Simulation summary

compound  space group  case  theory  remark  surface energy σ [J/m2]
orthorhombic NaGaSb4(101)  Pnma, #62  -  r2SCAN+rVV10  -  0.6
ZrAu3  Pmmn  (101) surface  r2SCAN+rVV10  -  1.6
Au2Be  I4/mmm  (001) surface  DFT-LDA  -  1.1
cubic RhAsSe(210)  P213, #198  -  r2SCAN+D4  -  1.7
GeNbSe  P4/nmm  (001) surface  r2SCAN meta-GGA  -  0.1
monoclinic La3Ti2Ge4N11(201)  Pc, #7  -  r2SCAN meta-GGA  may be polar  1.4
rhombohedral Pd3S2(10-11)  R32, #155  -  r2SCAN meta-GGA  -  0.6
trigonal Sc4Zr2Tc3Al3(10-13)  P-3m1, #164  -  r2SCAN meta-GGA  -  2.0
CuBe2  Fd-3m  (211) surface  r2SCAN meta-GGA  -  2.5
monoclinic Sr4Ta3VO12(110)  C2/m, #12  -  r2SCAN meta-GGA  -  1.3
rhombohedral CsLaTe2(10-17)  R-3m, #166  -  r2SCAN+rVV10  -  0.4
orthorhombic Na2Li2B2O5(111)  Cmcm, #63  -  r2SCAN meta-GGA  may be polar  0.7
cubic Pd6TeS8(331)  Fm-3m, #225  -  r2SCAN+rVV10  -  0.7
orthorhombic SnBrF(010)  Pna21, #33  -  r2SCAN meta-GGA  -  0.1
BeAlAsTe  R3m  (11-20) surface  r2SCAN meta-GGA  -  0.7
rhombohedral Ag3Au5S4(10-11)  R-3m, #166  -  r2SCAN meta-GGA  perhaps lowered by a distortion  0.4
tetragonal NaIn5Te8(100)  I-4m2, #119  -  r2SCAN+rVV10  -  0.3
NaPrSnSe3  P3m1  (01-13) surface  r2SCAN+rVV10  -  0.5
rhombohedral NF3(13-41)  R3m, #160  -  r2SCAN meta-GGA  -  0.0
orthorhombic NbMo2C2(011)  Cmcm, #63  -  DFT (PBEsol)  -  2.5
LaOS  Cmce  (100) surface  r2SCAN meta-GGA  may be polar  1.8
Cr3N  P6322  (11-22) surface, no spin  DFT (PBEsol)  -  2.9
ScSbTe  P4/nmm  (001) surface  r2SCAN meta-GGA  -  0.4
tetragonal Mg2SnGeP4(100)  I-4, #82  -  r2SCAN meta-GGA  -  0.9
triclinic (BF3)(PF3)  P1, #1  (001) facet  r2SCAN+rVV10  -  0.1
orthorhombic Li2Pd2H3(131)  Cmmm, #65  -  r2SCAN meta-GGA  -  0.7
Tl2Sn2TeS4  C2/c  (021) surface  r2SCAN+rVV10  -  0.3
monoclinic Be2AlF7(110)  C2, #5  -  r2SCAN meta-GGA  -  0.9
triclinic Ga2OCl4(010)  P-1, #2  -  r2SCAN+rVV10  -  0.1
Y3ScSi4O14  P2  (100) surface  r2SCAN meta-GGA  -  1.8
orthorhombic MgZnSb4(100)  F222, #22  -  r2SCAN meta-GGA  -  0.4
cubic PtHg4(211)  Im-3m, #229  -  r2SCAN meta-GGA  -  0.8